Calculated properties

crystal  symmetry  case  theory  remark  ΔE_f [eV]
ZnBaO2  Cmcm  neutral O vacancy (V_O) (site 2 of 2), vs. pure elements, 32 atoms/cell  DFT-HSE06  doubtful: it includes the strain energy of another functional's geometry  4.60
NiPdLa4  P4/mcc  neutral La self-interstitial (La_i), vs. pure elements, 24 atoms/cell  PET-OMat-S (machine-learned potential)  -  1.25
VMo3S5Se3  Pm  neutral Se vacancy (Vac_Se) (site 1 of 3), vs. pure elements, 24 atoms/cell  r²SCAN+D3(BJ)  -  2.96
Al4Ga4N5As3  Cm  neutral Al vacancy (V_Al) (next to 4 N), vs. pure elements, 32 atoms/cell  DFT-HSE06  doubtful: it includes the strain energy of another functional's geometry  0.90
CdTlSb  Pnma  neutral antisite Cd on the Tl sublattice (Cd_Tl), vs. pure elements, 24 atoms/cell  DFT-HSE06  doubtful: it includes the strain energy of another functional's geometry  0.60
ScIr2Ga4  R-3m  neutral Ir-on-Ga antisite (10-fold site), 49-atom cell, from the pure elements  DFT-PBEsol  doubtful  0.96
GaZn2AuSr  I4mm  neutral Zn vacancy (V_Zn), vs. pure elements, 25 atoms/cell  SevenNet-l3i5 (machine-learned potential)  -  0.73
ordered CsBr0.6I0.4  C2/m  neutral F in an interstitial position (F_i), vs. pure elements, 30 atoms/cell  DFT-HSE06  doubtful: it includes the strain energy of another functional's geometry  -0.46
SnPt9Mg2  P4/mmm  neutral Pt vacancy (V_Pt) (site 1 of 4), vs. pure elements, 24 atoms/cell  optPBE-vdW  -  0.82
Mg3AgIn12  P4/mmm  neutral Ag-on-Mg antisite (site 2 of 2), 32-atom cell, from the pure elements  PET-OMat-S (machine-learned potential)  -  0.39
ordered Sn0.5Ge0.25Si0.25  P-3m1  neutral antisite Ge on the Sn sublattice (Ge_Sn) (next to 1 Ge and 3 Sn), vs. pure elements, 32 atoms/cell  PET-OMat-S (machine-learned potential)  -  -0.22
Cu4SrAs2  P42/mnm  neutral Cu vacancy (V_Cu), vs. pure elements, 28 atoms/cell  DFT-PBEsol  -  0.55
Al2GaP2Sb  Imm2  neutral antisite Sb on the Ga sublattice (Sb_Ga), vs. pure elements, 30 atoms/cell  r²SCAN+D3(BJ)  doubtful: it includes the strain energy of another functional's geometry  2.18
ordered Sn0.125Ge0.75Si0.125  Cm  neutral Si vacancy (V_Si) (next to 4 Ge), vs. pure elements, 48 atoms/cell  MACE-MPA-0 (machine-learned potential)  doubtful: a label or description may not fit the structure that was computed  1.72
Zn2Cd3SSe4  Cm  neutral Cd vacancy (V_Cd) (next to 3 S and 1 Se), vs. pure elements, 30 atoms/cell  DFT-PBEsol  -  3.62
GeSi7C7Sn  Cm  neutral antisite Sn on the Si sublattice (Sn_Si) (site 2 of 7), vs. pure elements, 48 atoms/cell  MS2  doubtful: it includes the strain energy of another functional's geometry  2.60
L12 ScAl3  Pm-3m  neutral Sc vacancy, 32-atom cell, Sc-rich  DFT-PBEsol  -  2.55
Ta3TiC3Si  Cm  neutral H interstitial, 24-atom cell, from the pure elements  DFT-PBEsol  -  0.00
InPt2Mg  I4/mmm  neutral Mg vacancy (V_Mg), vs. pure elements, 32 atoms/cell  DFT-HSE06  doubtful: it includes the strain energy of another functional's geometry  1.94
Ni3PdGeSi3  R3  neutral Ni vacancy (V_Ni), vs. pure elements, 32 atoms/cell  DFT-PBEsol  -  0.83
HfSn3O8  Cm  neutral Sn vacancy (site 3 of 3), 36-atom cell, from the pure elements  DFT-HSE06  -  11.75
RuAsP  P2/m  neutral Ru-on-As antisite, 24-atom cell, from the pure elements  DFT-HSE06  doubtful: it includes the strain energy of another functional's geometry  3.97
Mg3Sc4Rh  P4/mmm  neutral Sc vacancy (13-fold site), 32-atom cell, from the pure elements  optB86b-vdW  doubtful: it includes the strain energy of another functional's geometry  1.90
Cd5ZnS4Se2  P3m1  neutral Zn-on-Se antisite (site 1 of 2), 36-atom cell, from the pure elements  PET-OMat-S (machine-learned potential)  -  3.17
ZnCu2O4  R3m  neutral O vacancy (V_O) (site 1 of 4), vs. pure elements, 28 atoms/cell  DFT (LDA)  doubtful: it includes the strain energy of another functional's geometry  0.83
Na5Co2S4Br  I4mm  neutral Na vacancy (14-fold site), 36-atom cell, from the pure elements  MACE-MPA-0 (machine-learned potential)  -  1.62
Al6GaP3As4  P-1  neutral Al vacancy (V_Al) (next to 3 As and 3 P), vs. pure elements, 28 atoms/cell  WC  doubtful: it includes the strain energy of another functional's geometry  1.84
ZrNb2N3  R32  neutral Zr-on-Nb antisite (site 2 of 2), 48-atom cell, from the pure elements  r²SCAN+D3(BJ)-ATM+SOC  doubtful: it includes the strain energy of another functional's geometry  -1.11
AlNi2V  P4/mmm  neutral antisite vanadium on the Ni sublattice, vs. pure elements, 32 atoms/cell  DFT-PBEsol  -  0.90
CuGaSiO4  I212121  neutral F interstitial, 28-atom cell, from the pure elements  r²SCAN+rVV10  doubtful: it includes the strain energy of another functional's geometry  -2.73
SnGe4Si9  R3m  neutral Ge vacancy (V_Ge) (next to 1 Ge and 3 Si), vs. pure elements, 42 atoms/cell  SevenNet-0 (machine-learned potential)  -  1.11
Ag5Au2Pd  Pbam  neutral antisite Au on the Pd sublattice (Au_Pd), vs. pure elements, 32 atoms/cell  DFT-PBEsol  -  0.16